rhombohedral SrAl2TiO6 (R32) (external pressure of 7.5 GPa) was studied in PW91, where its V/N equals 10 Å³ per atom.

rhombohedral SnGe4Se5 (R3m) was studied in PBEsol, where its formation energy equals -0.3 eV per atom.

Within PBEsol, orthorhombic Ga3AlP2Sb2 (Pmm2) (fixed Ga3AlAs2Sb2 cell) is found to have a mean nearest-neighbour (NN) spacing of 2.512 Å and a ⟨dNN⟩ (P site, 4-fold coordination) of 2.470 Å.

stannite-type copper manganese tin sulfide (+2.25% equibiaxial strain in (001)) was studied in PET-OMat-S (machine-learned potential), where its energy difference ΔE with respect to the unstrained lattice equals 4.443 meV per atom and its half-trace of the in-plane stress tensor (compression negative) equals 1.512 GPa.